Computed values

Crystal  Method  Remark  log₁₀ of the upper-bound high-pressure-limit rate coefficient in s⁻¹ at 300 °C  log₁₀ of the upper-bound high-pressure-limit rate coefficient in s⁻¹ at 400 °C
gas-phase reaction SnCpMe3 → SnMe3 + Cp  a collision-limit estimate on r²SCAN-D4//PBE0-D3(BJ)  not checked against measurements  -0.8  2.2